Calculated properties

* Sc2Ti3Ga4 (space group P21/c): DFT-r2SCAN plasma energy 1.74 eV, rms electron group velocity at E$_{F}$ 1.73 ×10⁵ m/s, λ × ρ$_{0}$ 30.1 ×10⁻¹⁶ Ω m², minimum plasma energy ħω_p 1.51 eV, ħω_p (max) 1.98 eV, ρ$_{0λ}$ along the best axis 24.1 ×10⁻¹⁶ Ω m²
* copper molybdenum telluride (CuMo$_{6}$Te$_{6}$) (space group #12): r2SCAN+rVV10 plasma energy 1.35 eV, rms electron group velocity at E$_{F}$ 2.20 ×10⁵ m/s, λ × ρ$_{0}$ 66.1 ×10⁻¹⁶ Ω m², minimum plasma energy ħω_p 0.84 eV, ħω_p (max) 1.69 eV, ρ$_{0λ}$ along the best axis 48.9 ×10⁻¹⁶ Ω m²
* Cu$_{3}$F$_{5}$O (space group #2): DFT-r2SCAN plasma energy 0.52 eV, rms electron group velocity at E$_{F}$ 0.99 ×10⁵ m/s, λ × ρ$_{0}$ 227 ×10⁻¹⁶ Ω m², minimum plasma energy ħω_p 0.21 eV, ħω_p (max) 0.73 eV, ρ$_{0λ}$ along the best axis 137 ×10⁻¹⁶ Ω m²
* scandium rhodium germanide (ScRh$_{2}$Ge) (space group #123): DFT-r2SCAN plasma energy 4.56 eV, rms electron group velocity at E$_{F}$ 5.92 ×10⁵ m/s, λ × ρ$_{0}$ 15.2 ×10⁻¹⁶ Ω m², minimum plasma energy ħω_p 3.14 eV, ħω_p (max) 6.52 eV, ρ$_{0λ}$ along the best axis 7.93 ×10⁻¹⁶ Ω m²